DFT-r2SCAN run on Hf3Re/amorphous SiO2 stack (remark: a learned potential made the glass) finished: effective work function = 3.596 eV, workfunction of the detached gate metal = 3.348 eV, unrelaxed work of separation = 2.906 J m⁻²
r2SCAN+rVV10 with HSE06 band edges run on Sc4C3(110) (I-43d) with an InGaAs2(100) (P-4m2) [zincblende (110)] overlayer finished: Ev(InGaAs2) - Ev(Sc4C3) = -0.84 eV, Ec(InGaAs2) - Ec(Sc4C3) = -1.26 eV